Calculations on the neutral C$_\text{i}$ defect in PtPd$_2$Te$_6$ in P$\bar{3}$m1 (36 atoms/cell) with GGA-PBEsol yield a density of states N(E) averaged over approximately E$_F$ ± 0.4 eV of 0.441 states/eV per atom.
Calculations on the Mn$_\text{Ni}$ defect (site 1 of 5) in TaNi$_{14}$Ga in P4/mmm (1 out of 28) with r²SCAN yield a density of states N(E) averaged over approximately E$_F$ ± 0.4 eV of 0.883 states/eV per atom, a spin polarisation near the Fermi level of -57.99 %, a total magnetization of the cell of 15.6 Bohr magnetons and a highest spin magnetic moment among all atomic sites of 3.750 Bohr magnetons.
Calculations on the In$_\text{Ga}$ defect in Heusler NbCo$_2$Ga (1 out of 8) with GGA-PBEsol yield a density of states N(E) averaged over approximately E$_F$ ± 0.4 eV of 0.513 states/eV per atom, a spin polarisation near the Fermi level of 9.24 %, a total magnetization of the cell of 15.96 Bohr magnetons and a highest spin magnetic moment among all atomic sites of 1.013 Bohr magnetons.
With rev-vdW-DF2, we obtain for the neutral Va$_\text{In}$ defect in Ca$_3$AuIn$_3$Ge$_2$ in P31m (27 atoms/cell) a density of states N(E) averaged over approximately E$_F$ ± 0.4 eV of 0.307 states/eV per atom.
With DFT-LDA, we obtain for Ta$_2$NbMo$_9$ in Immm a density of states N(E) averaged over approximately E$_F$ ± 0.4 eV of 0.520 states/eV per atom.
Calculations on the Co$_\text{Pt}$ defect in PtAu$_3$ in Pmm2 (1 out of 8) with DFT-LDA yield a density of states N(E) averaged over approximately E$_F$ ± 0.4 eV of 0.532 states/eV per atom, a spin polarisation near the Fermi level of -23.49 %, a total magnetization of the cell of 2.044 Bohr magnetons and a highest spin magnetic moment among all atomic sites of 1.879 Bohr magnetons.
Calculations on HfMn$_2$Pt$_9$ in P4/mmm with mBEEF yield a density of states N(E) averaged over approximately E$_F$ ± 0.4 eV of 0.666 states/eV per atom, a spin polarisation near the Fermi level of 21.70 % and a highest spin magnetic moment among all atomic sites of 4.169 Bohr magnetons.
With r²SCAN, we obtain for Ru substituting for Rh (next to 6 Al and 3 U) in URhAl in P-62m (11.1% Ru) a density of states N(E) averaged over approximately E$_F$ ± 0.4 eV of 1.067 states/eV per atom, a spin polarisation near the Fermi level of 41.84 %, a total magnetization of the cell of 19.56 Bohr magnetons and a highest spin magnetic moment among all atomic sites of 2.120 Bohr magnetons.
With r2SCAN+SOC, we obtain for the neutral Ta$_\text{W}$ defect (site 1 of 4) in Ta$_2$W$_4$Mo in Cm (28 atoms/cell) a density of states N(E) averaged over approximately E$_F$ ± 0.4 eV of 0.448 states/eV per atom.
With r2SCAN+rVV10, we obtain for ruthenium a density of states N(E) averaged over approximately E$_F$ ± 0.4 eV of 0.765 states/eV per atom.
With DFT-LDA, we obtain for Zr$_2$Nb$_3$Fe in R$\bar{3}$m a density of states N(E) averaged over approximately E$_F$ ± 0.4 eV of 0.968 states/eV per atom.
With HSE, we obtain for the neutral Va$_\text{Y}$ defect in Y$_2$ScCu$_3$ in P4/mmm (24 atoms/cell) a density of states N(E) averaged over approximately E$_F$ ± 0.4 eV of 0.632 states/eV per atom.
Calculations on Hf$_3$Cd$_2$HgGa$_6$ in C2/m with MVS yield a density of states N(E) averaged over approximately E$_F$ ± 0.4 eV of 0.288 states/eV per atom.
With GGA-PBEsol, we obtain for the Sr$_\text{Hf}$ defect (15-fold site) in Hf$_5$Si$_3$ in P$\bar{3}$1m (1 out of 30) a density of states N(E) averaged over approximately E$_F$ ± 0.4 eV of 0.493 states/eV per atom.
Calculations on dicobalt carbide in Pnnm with optB88-vdW yield a density of states N(E) averaged over approximately E$_F$ ± 0.4 eV of 1.051 states/eV per atom.
Calculations on the neutral Ti$_\text{Pt}$ defect in Ti$_3$PtSi$_4$ in Pm (32 atoms/cell) with r²SCAN yield a density of states N(E) averaged over approximately E$_F$ ± 0.4 eV of 0.532 states/eV per atom.
Calculations on SnSi$_4$C$_3$Ge$_2$ in P3m1 with SCAN yield a density of states N(E) averaged over approximately E$_F$ ± 0.4 eV of 0.141 states/eV per atom.
Calculations on NiZrP$_2$ in P4/nmm with GGA-PBEsol yield a density of states N(E) averaged over approximately E$_F$ ± 0.4 eV of 0.496 states/eV per atom.
With DFT-LDA, we obtain for the Pb$_\text{Si}$ defect in Fe$_5$Si in P4/mmm (1 out of 4) a density of states N(E) averaged over approximately E$_F$ ± 0.4 eV of 1.111 states/eV per atom, a spin polarisation near the Fermi level of 21.88 %, a total magnetization of the cell of 34.82 Bohr magnetons and a highest spin magnetic moment among all atomic sites of 2.347 Bohr magnetons.
Calculations on the neutral Va$_\text{Cu}$ defect (next to 9 Al and 3 Mo) in ordered W$_{0.5}$Mo$_{0.5}$CuAl$_4$ in P312 (36 atoms/cell) with DFT-LDA yield a density of states N(E) averaged over approximately E$_F$ ± 0.4 eV of 0.580 states/eV per atom.
Calculations on Ta$_8$GeS$_{15}$ in R3m with r2SCAN+rVV10 yield a density of states N(E) averaged over approximately E$_F$ ± 0.4 eV of 0.476 states/eV per atom.
Calculations on DyOs$_2$Si$_2$ in I4/mmm with GGA-PBEsol yield a density of states N(E) averaged over approximately E$_F$ ± 0.4 eV of 1.357 states/eV per atom, a spin polarisation near the Fermi level of -57.16 % and a highest spin magnetic moment among all atomic sites of 4.756 Bohr magnetons.
With HSEsol, we obtain for the neutral Va$_\text{P}$ defect (site 2 of 2) in Sc$_8$P$_3$S$_4$ in C2/m (30 atoms/cell) a density of states N(E) averaged over approximately E$_F$ ± 0.4 eV of 0.362 states/eV per atom.
With rVV10+U, we obtain for Hf$_2$TiVN$_4$ in R$\bar{3}$m a density of states N(E) averaged over approximately E$_F$ ± 0.4 eV of 0.489 states/eV per atom.
With vdW-DF-C09, we obtain for Pd4Pt4In in I4/mmm a density of states N(E) averaged over approximately E$_F$ ± 0.4 eV of 1.034 states/eV per atom.
With r2SCAN+SOC, we obtain for Ca$_2$Ir$_4$ZnGe$_3$ in P$\bar{4}$m2 a density of states N(E) averaged over approximately E$_F$ ± 0.4 eV of 0.371 states/eV per atom.
With r²SCAN, we obtain for Ir$_5$AuZn$_6$ in Immm a density of states N(E) averaged over approximately E$_F$ ± 0.4 eV of 0.463 states/eV per atom.
Calculations on Al substituting for Zn (4-fold site) in Sr2Pt4Zn3Ga in C222 (1 in 9) with r2SCAN+SOC yield a density of states N(E) averaged over approximately E$_F$ ± 0.4 eV of 0.342 states/eV per atom.
With HSE, we obtain for Ti substituting for Al (site 2 of 2) in D022 VAl3 in I4/mmm (1 in 27) a density of states N(E) averaged over approximately E$_F$ ± 0.4 eV of 0.150 states/eV per atom.
Calculations on Cu3AsSe4 in I-42m with GGA-PBEsol yield a density of states N(E) averaged over approximately E$_F$ ± 0.4 eV of 0.400 states/eV per atom.
With GGA-PBEsol, we obtain for the Cu$_\text{Pd}$ defect (next to 4 Ca and 8 Pd) in CaTaPd$_6$ in P4/mmm (1 out of 24) (remark: doubtful) a density of states N(E) averaged over approximately E$_F$ ± 0.4 eV of 0.228 states/eV per atom.
Calculations on MgLa$_2$Rh$_3$Ge$_4$ in P$\bar{4}$m2 with LAK yield a density of states N(E) averaged over approximately E$_F$ ± 0.4 eV of 0.580 states/eV per atom.